Computed values

formula  symmetry  lab value  functional  remark  E<sub>form</sub> [eV per atom]
Fe4Ni5  I4/mmm  -  MACE-MPA-0 (machine-learned potential)  -  -0.04
orthorhombic YInS<sub>3</sub>  No. 62  -  mBEEF  -  -1.44
Zn3Al2Te6  R3  -  r²SCAN  -  -0.56
triclinic NaSnAlF<sub>6</sub>  No. 1  -  AM05  doubtful: it includes the strain energy of another functional's geometry  -2.84
tetragonal Al<sub>2</sub>PtPd  No. 123  -  LDA  doubtful: it includes the strain energy of another functional's geometry  -0.92
Ba2InSn3  Cm  -  BEEF-vdW  doubtful: it includes the strain energy of another functional's geometry  -0.50
diyttrium carbide electride  -  -  optPBE-vdW  -  -0.42
monoclinic Al<sub>2</sub>Ir  No. 12  -  r2SCAN+SOC  -  -0.58
ZnS  I4/m  ZnS (phase not stated): formation enthalpy = -206 kJ/mol (298 K)  PBEsol  -  -0.70
cubic LaFeF<sub>6</sub>  No. 225  -  PBEsol  -  -3.08
hexagonal Ti<sub>3</sub>Ir<sub>2</sub>Ge<sub>3</sub>  No. 189  -  PBEsol  -  -0.68
CdAl4P4S  R3m  -  HSE06  -  -0.74
orthorhombic Nb<sub>5</sub>Zn  No. 65  -  PET-OMAD-S (machine-learned potential)  -  0.01
monoclinic AlGa<sub>11</sub>  No. 8  -  r²SCAN  -  0.07
orthorhombic yttrium(III) selenide  No. 70  -  PET-OMAD-S (machine-learned potential)  -  -1.91
cubic Ag<sub>2</sub>LiRhH<sub>6</sub>  No. 225  -  PET-OMAD-S (machine-learned potential)  -  -0.03